Relaxed structures from a DFT study of SiHCl2 adsorbed on Co/Si-terminated CoSi(100) precovered with 4.3 PF3 per nm²

They can include metastable forms and reference structures, such as a clean host or a free molecule. Learned potentials proposed many of the starting structures, and made any amorphous part.

A slab (Cl2Co48F15HP5Si49), relaxed in rev-vdW-DF2 with the first 48 atoms held:
120
Lattice="12.4992 0 0 -3.1248 9.3744 0 0 0 25" pbc="T T F"
Co 0 2.219 6
Co 6.25 2.219 6
Co 3.125 5.344 6
Co 9.374 5.344 6
Co 0 8.469 6
Co 6.25 8.469 6
Si 0.983 0 6.055
Si 7.232 0 6.055
Si 4.107 3.125 6.055
Si 10.357 3.125 6.055
Si 0.983 6.25 6.055
Si 7.232 6.25 6.055
Si 4.687 0.58 6.874
Si 10.937 0.58 6.874
Co 2.468 1.562 6.929
Co 8.718 1.562 6.929
Si 1.562 3.704 6.874
Si 7.812 3.704 6.874
Co -0.657 4.687 6.929
Co 5.593 4.687 6.929
Si -1.562 6.829 6.874
Si 4.687 6.829 6.874
Co 2.468 7.812 6.929
Co 8.718 7.812 6.929
Co 4.687 2.468 8.21
Co 10.937 2.468 8.21
Co 1.562 5.593 8.21
Co 7.812 5.593 8.21
Co -1.562 8.718 8.21
Co 4.687 8.718 8.21
Si 0.58 1.562 8.264
Si 6.829 1.562 8.264
Si 3.704 4.687 8.264
Si 9.954 4.687 8.264
Si 0.58 7.812 8.264
Si 6.829 7.812 8.264
Co 5.344 0 9.139
Co 11.594 0 9.139
Si 3.125 0.983 9.084
Si 9.374 0.983 9.084
Co 2.219 3.125 9.139
Co 8.469 3.125 9.139
Si 0 4.107 9.084
Si 6.25 4.107 9.084
Co -0.906 6.25 9.139
Co 5.344 6.25 9.139
Si 3.125 7.232 9.084
Si 9.374 7.232 9.084
Co 0.016 2.222 10.419
Co 6.258 2.218 10.417
Co 3.138 5.35 10.416
Co 9.389 5.349 10.426
Co 0.017 8.472 10.422
Co 6.259 8.472 10.42
Si 0.985 0.006 10.489
Si 4.106 3.134 10.484
Si 10.363 3.127 10.491
Si 0.994 6.256 10.503
Si 7.228 6.256 10.49
Si 4.11 9.366 10.501
Si 4.707 0.566 11.291
Si 10.949 0.559 11.301
Co 2.456 1.562 11.34
Co 8.713 1.563 11.345
Si 1.587 3.69 11.306
Si 7.818 3.691 11.297
Co -0.655 4.691 11.339
Co 5.595 4.666 11.319
Si -1.535 6.82 11.291
Si 4.693 6.801 11.308
Co 8.709 7.812 11.341
Co 2.466 7.808 11.369
Co 10.982 2.429 12.598
Co 4.72 2.46 12.58
Co 1.616 5.561 12.618
Co 7.849 5.571 12.591
Co -1.52 8.69 12.596
Co 4.72 8.681 12.613
Si 6.847 1.523 12.841
Si 9.975 4.619 12.849
Si 0.586 1.477 12.89
Si 3.725 4.619 12.938
Si 0.616 7.743 12.905
Si 6.832 7.734 12.895
Si 3.219 0.869 13.399
Si 9.434 0.889 13.441
Si 0.071 4.011 13.417
Si 9.46 7.118 13.401
Si 6.324 4.03 13.459
Co 5.368 6.098 13.486
Si 3.204 7.14 13.545
Co 2.239 9.308 13.542
Co 2.213 2.957 13.583
Co 8.496 3.015 13.553
Co -0.894 6.123 13.559
Co 8.465 9.215 13.57
P 5.706 0.435 15.539
P 2.088 2.736 15.643
P 8.838 3.405 15.561
P -0.729 6.353 15.612
P 8.5 9.081 15.632
Si 5.149 6.354 15.661
F 5.557 1.968 15.91
Cl 2.973 6.594 15.995
F 7.167 0.221 16.102
F 10.337 3.424 16.069
F 8.428 4.832 16.082
F -0.146 7.719 16.139
F 2.707 1.442 16.32
F 0.637 2.604 16.264
H 5.586 7.614 16.318
F 8.028 7.736 16.319
F -2.633 9.211 16.408
F 10.765 0.687 16.523
F 0.177 5.388 16.471
F -1.993 6.322 16.551
F 8.242 2.565 16.747
F 2.658 3.764 16.682
F 1.806 9.258 16.787
Cl 5.569 4.898 17.084

A slab (Cl2Co48F15HP5Si49), relaxed in rev-vdW-DF2 with the first 48 atoms held:
120
Lattice="12.4992 0 0 -3.1248 9.3744 0 0 0 25" pbc="T T F"
Co 0 2.219 6
Co 6.25 2.219 6
Co 3.125 5.344 6
Co 9.374 5.344 6
Co 0 8.469 6
Co 6.25 8.469 6
Si 0.983 0 6.055
Si 7.232 0 6.055
Si 4.107 3.125 6.055
Si 10.357 3.125 6.055
Si 0.983 6.25 6.055
Si 7.232 6.25 6.055
Si 4.687 0.58 6.874
Si 10.937 0.58 6.874
Co 2.468 1.562 6.929
Co 8.718 1.562 6.929
Si 1.562 3.704 6.874
Si 7.812 3.704 6.874
Co -0.657 4.687 6.929
Co 5.593 4.687 6.929
Si -1.562 6.829 6.874
Si 4.687 6.829 6.874
Co 2.468 7.812 6.929
Co 8.718 7.812 6.929
Co 4.687 2.468 8.21
Co 10.937 2.468 8.21
Co 1.562 5.593 8.21
Co 7.812 5.593 8.21
Co -1.562 8.718 8.21
Co 4.687 8.718 8.21
Si 0.58 1.562 8.264
Si 6.829 1.562 8.264
Si 3.704 4.687 8.264
Si 9.954 4.687 8.264
Si 0.58 7.812 8.264
Si 6.829 7.812 8.264
Co 5.344 0 9.139
Co 11.594 0 9.139
Si 3.125 0.983 9.084
Si 9.374 0.983 9.084
Co 2.219 3.125 9.139
Co 8.469 3.125 9.139
Si 0 4.107 9.084
Si 6.25 4.107 9.084
Co -0.906 6.25 9.139
Co 5.344 6.25 9.139
Si 3.125 7.232 9.084
Si 9.374 7.232 9.084
Co 0.017 2.225 10.419
Co 6.256 2.215 10.415
Co 3.136 5.349 10.417
Co 9.39 5.351 10.426
Co 0.016 8.471 10.423
Co 6.261 8.472 10.419
Si 0.985 0.009 10.49
Si 4.105 3.131 10.486
Si 10.364 3.132 10.491
Si 0.993 6.255 10.507
Si 7.229 6.255 10.491
Si 4.109 9.365 10.497
Si 4.707 0.562 11.292
Si 10.953 0.564 11.297
Co 2.456 1.564 11.339
Co 8.711 1.563 11.332
Si 1.582 3.693 11.31
Si 7.816 3.688 11.294
Co 5.598 4.66 11.315
Si -1.539 6.823 11.295
Si 4.696 6.799 11.304
Co 8.709 7.816 11.342
Co -0.656 4.697 11.351
Co 2.465 7.805 11.372
Co 10.984 2.433 12.597
Co 4.725 2.452 12.582
Co 1.619 5.564 12.629
Co 7.852 5.567 12.588
Co -1.526 8.694 12.597
Co 4.723 8.682 12.607
Si 6.846 1.513 12.848
Si 9.975 4.622 12.848
Si 0.588 1.486 12.907
Si 3.732 4.622 12.934
Si 0.611 7.738 12.906
Si 6.84 7.733 12.894
Si 3.213 0.873 13.399
Si 9.428 0.885 13.414
Si 0.069 4.025 13.442
Si 9.448 7.126 13.41
Co 8.497 3.004 13.537
Si 6.329 4.024 13.464
Co 5.387 6.093 13.474
Si 3.23 7.133 13.535
Co 2.24 9.284 13.546
Co 2.222 2.971 13.569
Co -0.905 6.141 13.579
Co 8.456 9.225 13.573
P 8.879 3.337 15.541
P 5.619 0.37 15.556
P 2.253 2.891 15.641
P -0.759 6.527 15.615
P 8.383 9.223 15.64
Si 5.333 6.389 15.668
F 5.4 1.881 15.973
F 8.652 4.807 16.044
F 10.364 3.156 16.06
F -0.908 8.041 16.052
F 7.04 0.196 16.215
Cl 3.27 6.62 16.215
H 5.899 7.66 16.191
F 10.192 0.351 16.368
F 2.494 1.5 16.354
F 0.963 3.329 16.445
F 0.578 6.206 16.376
F 8.546 7.864 16.434
F 0.018 0.702 16.492
F 3.308 3.694 16.475
F 8.164 2.583 16.716
F -1.718 5.923 16.701
F 1.624 9.103 16.698
Cl 5.937 4.999 17.094

A slab (Cl2Co48F15HP5Si49), relaxed in rev-vdW-DF2 with the first 48 atoms held:
120
Lattice="12.4992 0 0 -3.1248 9.3744 0 0 0 25" pbc="T T F"
Co 0 2.219 6
Co 6.25 2.219 6
Co 3.125 5.344 6
Co 9.374 5.344 6
Co 0 8.469 6
Co 6.25 8.469 6
Si 0.983 0 6.055
Si 7.232 0 6.055
Si 4.107 3.125 6.055
Si 10.357 3.125 6.055
Si 0.983 6.25 6.055
Si 7.232 6.25 6.055
Si 4.687 0.58 6.874
Si 10.937 0.58 6.874
Co 2.468 1.562 6.929
Co 8.718 1.562 6.929
Si 1.562 3.704 6.874
Si 7.812 3.704 6.874
Co -0.657 4.687 6.929
Co 5.593 4.687 6.929
Si -1.562 6.829 6.874
Si 4.687 6.829 6.874
Co 2.468 7.812 6.929
Co 8.718 7.812 6.929
Co 4.687 2.468 8.21
Co 10.937 2.468 8.21
Co 1.562 5.593 8.21
Co 7.812 5.593 8.21
Co -1.562 8.718 8.21
Co 4.687 8.718 8.21
Si 0.58 1.562 8.264
Si 6.829 1.562 8.264
Si 3.704 4.687 8.264
Si 9.954 4.687 8.264
Si 0.58 7.812 8.264
Si 6.829 7.812 8.264
Co 5.344 0 9.139
Co 11.594 0 9.139
Si 3.125 0.983 9.084
Si 9.374 0.983 9.084
Co 2.219 3.125 9.139
Co 8.469 3.125 9.139
Si 0 4.107 9.084
Si 6.25 4.107 9.084
Co -0.906 6.25 9.139
Co 5.344 6.25 9.139
Si 3.125 7.232 9.084
Si 9.374 7.232 9.084
Co 0.012 2.223 10.424
Co 6.265 2.215 10.415
Co 3.136 5.349 10.415
Co 9.388 5.349 10.419
Co 0.015 8.47 10.42
Co 6.266 8.478 10.421
Si 0.988 0 10.493
Si 7.235 0.006 10.492
Si 4.115 3.12 10.484
Si 10.355 3.133 10.492
Si 0.984 6.26 10.493
Si 7.235 6.257 10.495
Si 4.709 0.553 11.305
Si 10.953 0.568 11.3
Co 2.464 1.569 11.335
Si 1.58 3.701 11.287
Si 7.82 3.676 11.311
Co -0.667 4.688 11.345
Co 5.597 4.668 11.318
Si -1.551 6.809 11.308
Si 4.706 6.816 11.289
Co 8.711 1.561 11.353
Co 2.463 7.806 11.36
Co 8.712 7.818 11.356
Co 4.739 2.428 12.591
Co 10.973 2.448 12.595
Co 1.605 5.572 12.594
Co 7.852 5.556 12.586
Co -1.517 8.682 12.602
Co 4.726 8.703 12.584
Si 0.607 1.511 12.844
Si 3.736 4.634 12.837
Si 6.842 1.487 12.915
Si 9.958 4.614 12.893
Si 0.59 7.731 12.898
Si 6.853 7.753 12.907
Si 3.187 0.897 13.416
Si 9.463 0.867 13.443
Si 0.092 3.999 13.415
Co 2.258 3.031 13.547
Si 6.311 4.039 13.461
Co 5.371 6.13 13.476
Si 3.249 7.126 13.461
Si 9.433 7.144 13.462
Co 8.478 2.972 13.582
Co -0.908 6.099 13.576
Co 2.218 9.22 13.581
Co 8.506 9.283 13.567
P 2.658 3.417 15.549
P 12.06 0.361 15.56
P -0.719 6.124 15.64
P 5.284 0.018 15.655
P 8.626 3.05 15.655
Si 5.735 6.465 15.652
F 1.047 0.113 16.039
F -0.558 1.888 15.963
F 4.14 3.22 16.062
F 2.469 4.904 16.06
Cl 7.748 6.293 16.235
F 3.889 0.401 16.311
F 6.135 1.148 16.347
F 9.659 4.046 16.306
F 0.399 7.034 16.27
Cl 5.362 8.425 16.278
F -0.343 4.807 16.429
F 9.1 1.789 16.476
F 7.371 3.388 16.542
F -1.887 6.612 16.576
F 2.513 8.229 16.645
F 1.934 2.699 16.743
H 5.022 5.637 16.664
F 8.229 9.163 16.833

A slab (Cl2Co48F15HP5Si49), relaxed in rev-vdW-DF2 with the first 48 atoms held:
120
Lattice="12.4992 0 0 -3.1248 9.3744 0 0 0 25" pbc="T T F"
Co 0 2.219 6
Co 6.25 2.219 6
Co 3.125 5.344 6
Co 9.374 5.344 6
Co 0 8.469 6
Co 6.25 8.469 6
Si 0.983 0 6.055
Si 7.232 0 6.055
Si 4.107 3.125 6.055
Si 10.357 3.125 6.055
Si 0.983 6.25 6.055
Si 7.232 6.25 6.055
Si 4.687 0.58 6.874
Si 10.937 0.58 6.874
Co 2.468 1.562 6.929
Co 8.718 1.562 6.929
Si 1.562 3.704 6.874
Si 7.812 3.704 6.874
Co -0.657 4.687 6.929
Co 5.593 4.687 6.929
Si -1.562 6.829 6.874
Si 4.687 6.829 6.874
Co 2.468 7.812 6.929
Co 8.718 7.812 6.929
Co 4.687 2.468 8.21
Co 10.937 2.468 8.21
Co 1.562 5.593 8.21
Co 7.812 5.593 8.21
Co -1.562 8.718 8.21
Co 4.687 8.718 8.21
Si 0.58 1.562 8.264
Si 6.829 1.562 8.264
Si 3.704 4.687 8.264
Si 9.954 4.687 8.264
Si 0.58 7.812 8.264
Si 6.829 7.812 8.264
Co 5.344 0 9.139
Co 11.594 0 9.139
Si 3.125 0.983 9.084
Si 9.374 0.983 9.084
Co 2.219 3.125 9.139
Co 8.469 3.125 9.139
Si 0 4.107 9.084
Si 6.25 4.107 9.084
Co -0.906 6.25 9.139
Co 5.344 6.25 9.139
Si 3.125 7.232 9.084
Si 9.374 7.232 9.084
Co 0.015 2.235 10.422
Co 6.268 2.221 10.419
Co 3.137 5.343 10.413
Co 9.392 5.345 10.424
Co 0.014 8.466 10.424
Co 6.263 8.469 10.418
Si 0.983 0.018 10.475
Si 4.108 3.136 10.485
Si 10.37 3.139 10.505
Si 0.984 6.24 10.501
Si 7.233 6.256 10.486
Si 4.117 9.373 10.49
Si 4.716 0.568 11.277
Si 10.953 0.571 11.297
Co 2.465 1.567 11.329
Co 8.718 1.565 11.339
Si 1.573 3.678 11.325
Si 7.834 3.693 11.285
Co 5.578 4.684 11.34
Si -1.558 6.832 11.283
Si 4.7 6.804 11.303
Co 2.476 7.807 11.338
Co 8.701 7.821 11.333
Co -0.663 4.691 11.419
Co 4.734 2.438 12.582
Co 10.985 2.433 12.613
Co 1.587 5.537 12.597
Co 7.839 5.566 12.586
Co -1.54 8.736 12.568
Co 4.729 8.675 12.604
Si 0.603 7.764 12.817
Si 0.588 1.496 12.9
Si 6.852 1.484 12.856
Si 3.707 4.606 12.919
Si 9.965 4.642 12.87
Si 6.835 7.73 12.884
Si 3.222 0.852 13.385
Si 9.443 0.879 13.418
Si 6.334 3.983 13.396
Si 3.192 7.115 13.443
Si 9.433 7.147 13.414
Co 8.482 2.996 13.541
Co -0.937 6.275 13.518
Co 2.242 9.247 13.534
Co 2.266 2.933 13.581
Si 0.083 3.973 13.593
Co 5.355 6.09 13.573
Co 8.463 9.228 13.565
H -0.823 6.961 14.91
Si -0.16 5.475 15.448
P 5.612 0.188 15.564
P 2.405 2.781 15.65
P 8.788 3.183 15.572
P 5.644 6.028 15.624
P 8.526 9.283 15.63
F 5.511 1.683 16.061
F 10.226 2.833 16.124
Cl 1.737 6.063 16.099
F 8.65 4.624 16.195
F 6.912 6.752 16.222
F 3.867 9.203 16.237
F -0.142 1.117 16.35
F 2.639 1.336 16.275
F 5.888 4.64 16.347
F 3.567 3.516 16.415
F 7.175 9.347 16.449
F 9.244 8.139 16.452
F 1.247 3.191 16.645
F 7.976 2.405 16.67
F 4.59 6.593 16.652
F 1.542 8.939 16.657
Cl -1.151 5.386 17.245

A slab (Cl2Co48F15HP5Si49), relaxed in rev-vdW-DF2 with the first 48 atoms held:
120
Lattice="12.4992 0 0 -3.1248 9.3744 0 0 0 25" pbc="T T F"
Co 0 2.219 6
Co 6.25 2.219 6
Co 3.125 5.344 6
Co 9.374 5.344 6
Co 0 8.469 6
Co 6.25 8.469 6
Si 0.983 0 6.055
Si 7.232 0 6.055
Si 4.107 3.125 6.055
Si 10.357 3.125 6.055
Si 0.983 6.25 6.055
Si 7.232 6.25 6.055
Si 4.687 0.58 6.874
Si 10.937 0.58 6.874
Co 2.468 1.562 6.929
Co 8.718 1.562 6.929
Si 1.562 3.704 6.874
Si 7.812 3.704 6.874
Co -0.657 4.687 6.929
Co 5.593 4.687 6.929
Si -1.562 6.829 6.874
Si 4.687 6.829 6.874
Co 2.468 7.812 6.929
Co 8.718 7.812 6.929
Co 4.687 2.468 8.21
Co 10.937 2.468 8.21
Co 1.562 5.593 8.21
Co 7.812 5.593 8.21
Co -1.562 8.718 8.21
Co 4.687 8.718 8.21
Si 0.58 1.562 8.264
Si 6.829 1.562 8.264
Si 3.704 4.687 8.264
Si 9.954 4.687 8.264
Si 0.58 7.812 8.264
Si 6.829 7.812 8.264
Co 5.344 0 9.139
Co 11.594 0 9.139
Si 3.125 0.983 9.084
Si 9.374 0.983 9.084
Co 2.219 3.125 9.139
Co 8.469 3.125 9.139
Si 0 4.107 9.084
Si 6.25 4.107 9.084
Co -0.906 6.25 9.139
Co 5.344 6.25 9.139
Si 3.125 7.232 9.084
Si 9.374 7.232 9.084
Co 0.015 2.225 10.424
Co 6.262 2.217 10.414
Co 9.387 5.347 10.425
Co 3.136 5.35 10.419
Co 0.016 8.467 10.417
Co 6.261 8.476 10.419
Si 0.989 0.001 10.491
Si 4.111 3.13 10.482
Si 10.358 3.133 10.492
Si 0.987 6.257 10.505
Si 7.232 6.255 10.496
Si 4.108 9.372 10.495
Si 4.704 0.556 11.294
Si 10.95 0.568 11.296
Co 2.461 1.566 11.335
Co 8.711 1.56 11.349
Si 1.589 3.701 11.297
Si 7.817 3.684 11.306
Co -0.657 4.688 11.348
Co 5.598 4.671 11.314
Si -1.543 6.809 11.304
Si 4.697 6.81 11.297
Co 8.711 7.819 11.343
Co 2.46 7.803 11.366
Co 4.731 2.446 12.578
Co 10.973 2.443 12.597
Co 1.611 5.57 12.623
Co 7.851 5.562 12.603
Co -1.513 8.677 12.598
Co 4.721 8.691 12.594
Si 0.605 1.504 12.855
Si 6.84 1.501 12.863
Si 3.739 4.636 12.896
Si 9.961 4.604 12.877
Si 0.596 7.723 12.936
Si 6.858 7.752 12.9
Si 3.2 0.882 13.404
Si 9.455 0.871 13.446
Si 0.091 3.995 13.417
Si 9.434 7.139 13.426
Si 6.301 4.044 13.461
Co 5.383 6.138 13.469
Si 3.222 7.129 13.51
Co 2.231 9.26 13.539
Co 2.249 2.998 13.563
Co 8.47 2.976 13.564
Co -0.925 6.09 13.587
Co 8.504 9.271 13.553
P 12.045 0.203 15.557
P 5.448 0.29 15.568
P 2.488 3.189 15.623
P 8.535 3.167 15.622
Si 5.328 6.777 15.598
P -0.941 6 15.663
H 5.66 8.211 15.851
F 5.092 1.771 15.96
F -0.448 1.685 16.105
F -2.143 9.194 16.078
F 3.809 3.836 16.176
F 8.876 4.593 16.191
Cl 3.269 6.677 16.247
F 6.801 0.226 16.374
F -1.022 4.585 16.36
F 9.539 2.32 16.493
F 7.266 2.913 16.51
F 1.481 4.066 16.455
F 0.259 6.581 16.493
F -2.103 6.676 16.488
F 2.461 1.929 16.568
F 1.372 8.976 16.612
F 8.077 8.918 16.709
Cl 6.291 5.812 17.158
